Computed values

Task: estimate the DFT (r2SCAN) result for AlPt8Ti7Si8 (F-43m, #216).
Answer: net magnetization 0.00 Bohr magnetons per atom

Q: What does DFT (r2SCAN) give for Na2BiCu4O8 (P2/c)?
A: The mass density is 5.64 g/cm^3, the energy relative to competing phases is 39 meV/atom and the cohesion energy is 3.86 eV per atom.

Task: estimate the DFT (r2SCAN) result for a (0001) slab of ordered Rb0.5K0.5TaTeO6 (P312, #149).
Answer: ionization energy 5.56 eV

Q: What does DFT (r2SCAN) give for Cu2Ta3C2 (R-3m, #166)?
A: The mass density is 12.79 g/cm^3, the cohesion energy is 7.02 eV per atom and the Fermi-level density of states is 0.464 per eV per atom.

Q: What does DFT (r2SCAN) give for Pd5La2Si2 (P4/mmm, #123)?
A: The mass density is 8.64 g/cm^3, the cohesion energy is 5.10 eV per atom and the Fermi-level density of states is 0.454 per eV per atom.

Q: What does r2SCAN+rVV10 give for NaSbTe2 (R-3m)?
A: The G is 20 GPa and the Young's modulus (Y) is 51 GPa.

Task: estimate the HSE06+D3 result for ordered AlPSe0.5S3.5 (P-4, #81).
Answer: volume 21.6 Å³/atom

Q: What does DFT (r2SCAN) give for Zr4W3Mo3Si2 (P-6m2)?
A: The G is 77 GPa and the Young's modulus (Y) is 204 GPa.

Q: What does DFT (r2SCAN) give for Fe4YP12 (Im-3, #204)?
A: The net magnetization is 0.00 Bohr magnetons per atom.

Task: estimate the the study of adsorption in HSE06+D4 (starting from r2SCAN's structures) result for the (112) surface of Y3Pt4Al7 (C2/m).
Answer: HSE06-D4 adsorption energy of CO -1.43 eV

Task: estimate the hybrid DFT (HSE06) result for ordered CuHg0.5Zn1.5AlTe4 (C2, #5).
Answer: calculated band gap 1.78 eV

Q: What does DFT (r2SCAN) give for GaRu3 (P6_3/mmc, #194)?
A: The volume is 13.8 Å³/atom.

Task: estimate the r2SCAN+rVV10 result for a (11-1) slab of BaTeSe (Cc, #9).
Answer: surface energy γ 0.49 J/m^2

Task: estimate the r2SCAN+rVV10 result for ordered In0.125Ga0.625Al0.25N (I-4m2, #119).
Answer: volume 11.6 Å³/atom

Task: estimate the hybrid DFT (HSE06) result for ReTeS (F-43m, #216).
Answer: calculated minimum vertical gap between the valence and conduction bands 1.17 eV and bandgap calculated with spin–orbit coupling (SOC) 0.46 eV

Q: What does r2SCAN+rVV10 give for the (110) surface of Tl(SO4)F (C2/c) (atoms: as cut)?
A: The ionisation potential from a semi-local functional is 10.11 eV and the electron affinity (semilocal DFT) is 7.63 eV.